{"formula": "TiNi4P2", "sg": "P42/mnm", "case": "(001) surface, 8.8 Å film", "xc": "DFT (r2SCAN)", "mean distance to the nearest neighbour [Å]": 2.248, "distance between the film's outermost nuclei [Å]": 7.183, "shortest distance between two atoms [Å]": 2.177}